Simulation summary

According to SCAN, 3R-tantalum diselenide (at 8 GPa) has a DOS within ~0.2 eV of E_F of 0.722 states/eV per atom and an avg. Fermi velocity v_F of 3.141 10⁵ m/s.